Computed values

- LaAg2Zn (R-3m), (11-20) surface, 9.1 Å film: HSE12+SOC (remark: doubtful: it includes the strain energy of another functional's geometry) surface formation energy 0.9 J m⁻²
- cubic CaCu4In (F-43m), neutral In_{Cu} defect, 24-atom cell, from the pure elements: DFT-PBEsol defect formation energy 0.1 eV
- (11-20) rhombohedral Zn2In2O5 surface (R3m), 6.9 Å film: PBEsol+D3 ionisation energy 5.8 eV
- orthorhombic W2TiMoS8 (Pmm2), neutral V_{S} defect (next to 1 Mo and 2 W), 24-atom cell: rev-vdW-DF2 density of electronic states g(E) within roughly 0.4 eV on either side of the Fermi level 0.357 states/eV per atom
- (11-20) rhombohedral InGa3N2As2 surface (R3m), 3.6 Å film: DFT-r2SCAN EA 3.6 eV
- (11-20) trigonal Nb3TiC2Ge2 surface (P3m1), 4.7 Å film: HSE12s theoretical band gap 0.0 eV
- C54 TiSi2: DFT-HSE06 density of electronic states g(E) within roughly 0.4 eV on either side of the Fermi level 0.290 states/eV per atom
- (010) monoclinic CaTiF6 surface (C2/m), 11.6 Å film: DFT-HSE06 surface formation energy 0.5 J m⁻²
- NaLiS (P4/nmm), Pb substituting for Na, 12.5% Pb: DFT-r2SCAN net μ_spin per cell 1 μB, maximum spin magnetic moment on a single atom 0.313 μB
- tetragonal Ti2Ag (I4/mmm), Ca_{Ti} defect, 1 in 18: DFT-r2SCAN ΔE_sub 1.6 eV
- monoclinic Ca3V2O8 (C2/m), K_{Ca} defect (site 1 of 2), 8.33% K: DFT-r2SCAN maximum spin magnetic moment on a single atom 0.078 μB
- (100) monoclinic MgBiS2Br surface (C2/m), 6.3 Å film: vdW-DF-C09 ionisation energy 5.2 eV
- (010) monoclinic LiFeAl2O6 surface (C2/m), 8.4 Å film: HISS (remark: not the ground state) ionisation energy 8.0 eV
- Sr2Pd2Bi3 (C2/m), (100) surface, 15.9 Å film: DFT-PBEsol surface formation energy 0.5 J m⁻²
- tetragonal FrNaH2 (P4/nmm): MS-PBEl direction-averaged hole mass mh (harmonic mean) 1.558 m_0
- orthorhombic TaNb2Mo3 (Cmmm): DFT-r2SCAN lattice parameter along the a axis 3.216 Å, b-axis length 4.636 Å, lattice parameter c 13.42 Å, volumetric mass density 10.87 g cm⁻³, average nearest-neighbor distance 2.752 Å, minimum interatomic distance 2.748 Å
- (001) cubic CaIrP surface (P213), 6.1 Å film: DFT-r2SCAN density of electronic states g(E) within roughly 0.2 eV on either side of the Fermi level 0.547 states/eV per atom
- tetragonal Ti2IrRhCo2Al2 (P-4m2), Hf_{Ti} defect, 1 in 8: DFT-r2SCAN ΔE_sub 0.2 eV
- monoclinic Pb3S2Se (P21/m): DFT-r2SCAN direction-averaged hole mass mh (harmonic mean) 0.146 m_0
- (10-11) hexagonal LaC8 surface (P6/mmm), 6.3 Å film: r²SCAN+D3(BJ) theoretical band gap 0.0 eV
- orthorhombic Rb4Zn2PbSn (Amm2): DFT (LDA) direction-averaged hole mass mh (harmonic mean) 0.912 m_0
- Rh2PdSn (I4/mmm), neutral Rh vacancy, 32-atom cell, from the pure elements: SCAN (remark: doubtful: it includes the strain energy of another functional's geometry) defect formation energy 0.5 eV
- monoclinic Ag4GaSn (C2/m), neutral V_{Ag} defect (next to 7 Ag, 1 Ga and 4 Sn), 24-atom cell: BEEF-vdW density of electronic states g(E) within roughly 0.4 eV on either side of the Fermi level 0.293 states/eV per atom
- Hg2Zn3Se3Te2 (Cm): DFT-PBEsol bulk elastic modulus 53 GPa